Simulation summary

Experimentally, SrO (Fm-3m) has a bulk modulus of 87.3 GPa (298 K, adiabatic). With DFT (PBEsol), we obtain for SrO [P6<sub>3</sub>/mmc, No. 194] (remark: doubtful) a bulk modulus B<sub>0</sub> of 76 GPa. With SevenNet-l3i5 (machine-learned potential), we obtain for Pd<sub>2</sub>PtFe [P3m1, No. 156] a bulk modulus B<sub>0</sub> of 182 GPa. With DFT (r2SCAN), we obtain for ordered LaLiHf<sub>0.5</sub>Zr<sub>0.5</sub>Pt<sub>2</sub> [C222, No. 21] a bulk modulus B<sub>0</sub> of 101 GPa. With DFT (PBEsol), we obtain for InPt<sub>2</sub>La<sub>2</sub> [P4/mbm, No. 127] a bulk modulus B<sub>0</sub> of 93 GPa. With DFT (r2SCAN), we obtain for Sn<sub>4</sub>CuAuPd<sub>2</sub> [P-3m1, No. 164] a bulk modulus B<sub>0</sub> of 103 GPa. With PET-OMAD-S (machine-learned potential), we obtain for CuPdSc<sub>2</sub> [Fm-3m, No. 225] a bulk modulus B<sub>0</sub> of 104 GPa. With vdW-DF-cx, we obtain for 3R-CuScO<sub>2</sub> a bulk modulus B<sub>0</sub> of 145 GPa. With DFT (PBEsol), we obtain for NbHfZnC [P2/m, No. 10] (constrained to the MgHfNbC lattice) a bulk modulus B<sub>0</sub> of 80 GPa. With PET-OMat-S (machine-learned potential), we obtain for WRu<sub>3</sub>Ge<sub>4</sub> [R3, No. 146] a bulk modulus B<sub>0</sub> of 176 GPa. Calculations on ordered Rb<sub>0.25</sub>K<sub>0.75</sub>I [Cmmm, No. 65] (constrained to the RbTl<sub>3</sub>I<sub>4</sub> lattice) with hybrid DFT (HSE06) yield a bulk modulus B<sub>0</sub> of 12 GPa. With DFT (r2SCAN), we obtain for CuAg<sub>7</sub> [I4/mmm, No. 139] a bulk modulus B<sub>0</sub> of 108 GPa. With SevenNet-0 (machine-learned potential), we obtain for CdK<sub>2</sub>Ge [Cmcm, No. 63] a bulk modulus B<sub>0</sub> of 14 GPa.